r²SCAN+rVV10 predicts that antipolar orthorhombic (Pbca) ZrO2 with Ga on 12.5% of the cation sites and compensating vacancies on 3.12% of the O sites (clamped to the polar phase's (111) plane at +2% biaxial strain, in its own lowest orientation, one quasi-random Zr28Ga4O62 cell) (remark: not checked against measurements) has a min(a_pc, b_pc, c_pc) of 5.061 angstrom, a second-longest pseudocubic lattice parameter of 5.121 angstrom and a length of the longest pseudocubic cell edge of 5.262 angstrom.